Computed values

amorphous HfO2 between TiN(001) electrodes with 5.2 more O per nm², O atom (bonded to 3 Hf at 1.98 to 2.31 Å; 4.9 Å from the defect's centre; 4.4 Å into the amorphous HfO2 from the electrode's outer plane) at an O vacancy (4.2 Å into the amorphous HfO2 from the electrode's outer plane) in a stack
functional: PBEsol ΔSCF on r²SCAN geometries
remark: atoms' shifts narrowly missed their lab check; one small model of the interface; the stack has a lower, rebuilt form; includes a wider rearrangement of the stack; the shift's zero is unsure by a few tenths of an eV
O 1s core-level shift (CLS) referenced to the average binding energy 3 to 5.5 Å from the metal in amorphous HfO2 with the defect absent: 0.47 eV
O 1s binding-energy shift excluding final-state screening, referenced to the average 3 to 5.5 Å from the metal in amorphous HfO2 without the defect: 0.50 eV
final-state contribution to the O 1s core-level shift relative to the average line 3 to 5.5 Å from the metal in defect-free amorphous HfO2: -0.03 eV

bare NiSi(010), in the setting Pnma, whose b is the shortest axis, O atom (in C3H5O; bonded to C, and to Si of the surface; accepting an H bond from O) of reacted EtCOOH (split into C3H5O (on Ni and Si) and OH (on Si)), coverage 0.89 per nm²
functional: PBEsol ΔSCF on r²SCAN+rVV10 geometries
remark: not checked against measurements; the thin slab distorts; the surface is metastable, as it has a lower form; other products may be lower
core-level O 1s binding-energy shift (relative to O bonded to C in gaseous EtCOOH, after adding the adsorbate-free surface's work function): -1.83 eV

SiO2 on Si(001) (model 2), O atom (bonded to 2 Si at 1.62 Å with an angle of 171°; 2.2 Å from the defect's centre; 2.0 Å into the amorphous SiO2 from the interface) at an O vacancy (charge 0; 1.4 Å into the amorphous SiO2 from the interface) in a stack
functional: PBEsol ΔSCF on HSE06 geometries
remark: atoms' shifts narrowly missed their lab check; one small model of the interface
O 1s chemical shift relative to the same atom in the absence of the defect: -0.21 eV
ΔEB^initial(O 1s) vs. the same atom without the defect: 0.13 eV
final-state contribution to the O 1s core-level shift relative to the same atom without the defect: -0.34 eV

amorphous InGaZnO4 of low density (4.75 g/cm³), hydroxyl's O at interstitial H (charge +1)
functional: r²SCAN ΔSCF
remark: a learned potential made the glass; without the cell's charged background, about 0.2 eV higher per unit of positive charge; some sites aren't minima in HSE06; some sites include a lasting rearrangement of the glass
mean O 1s binding-energy shift of the 3 sites coordinated by 2 In and 1 Zn, referenced to the mean for O in the defect-free film: 1.58 eV
site-averaged O 1s CLS in 3-fold indium coordination (3 sites, site BE minus mean O BE in the defect-free film): 1.87 eV
mean O 1s binding-energy shift of the 3 sites coordinated by 1 In and 1 Ga, referenced to the mean for O in the defect-free film: 1.90 eV
mean O 1s binding energy of the 3 sites bound to 1 In, 1 Ga and 1 Zn minus that of all O atoms in the defect-free film: 1.96 eV
mean O 1s binding-energy shift of the 7 sites coordinated by 1 In and 2 Zn, referenced to the mean for O in the defect-free film: 1.57 eV